According to HSE06, Au substituting for Pd (site 3 of 5) in SnCuPd2 [Pmmm] (doped with 6.25% gold) has a DOS within ~0.4 eV of EF of 0.380 states/eV per atom.